| Compound | Space group | Method | Result |
|---|---|---|---|
| C₃₁H₂₄N₉O | P1 | r2SCAN+rVV10 shifted to the HSE06 gap | static refractive index n(0) 2.41; ε∞ 5.81; long-wavelength birefringence 1.046; optical anisotropy Δn (589 nm) 0.706; threshold energy for direct absorption of 1 per micrometer 0.53 eV; calculated absorption onset energy minus bandgap 0.01 eV |
| Cs₄AuHF₂ | P2/m | r2SCAN+rVV10 | energy separation between the two highest valence bands 0.67 eV |
| Rb3SrIn3I8 | R-3m | r2SCAN+rVV10 | normalized first moment of the occupied I 5p projected density of states about the VBM -1.78 eV |
| Pd₂Ag₅ intermetallic | C2/m | r²SCAN | N(EF) 0.25 per eV per atom |
| cesium sodium cadmium selenide CsNaCdSe₂ | I4̄m2 | r2SCAN+rVV10 | ΔHf -1.16 eV per atom |
| CuZn₂AsO₆ | C2/c | r²SCAN | elastic tensor component C46 9.5 GPa |
| barium vanadium fluoride BaV₂F₁₂ | C2 | r2SCAN+rVV10 | electron effective mass along [010] 27 m0; effective mass of electrons along the crystallographic a axis 35 m0 |
| Rb5Hg2F12 | C2/m | r²SCAN | magnetic moment per atom 0.16 μ_B/atom |
| Dy3PbC | Pm-3m | r²SCAN | real part of the dielectric function at 633 nm 5.3; imaginary permittivity ε″ at 633 nm 20 |
| Sc₁₂Ni₅Al intermetallic | Immm | r²SCAN | hyperbolic bandwidth 0.00 eV; mean ε2 over 800–2500 nm (interband only, no Drude term) 40 |
| Ba₃Sn₂Bi₃ intermetallic | C2/m | r2SCAN+rVV10 | Bi 6s electron count per atom (filled states) 1.9; EF-referenced center of mass of the occupied Bi 6s partial DOS -10.59 eV; Bi 6p electron count per atom (filled states) 4.0; EF-referenced center of mass of the occupied Bi 6p partial DOS -1.99 eV |
| Mg₃Zn₂In intermetallic | P4/mmm | r²SCAN | ΔHf -0.08 eV per atom |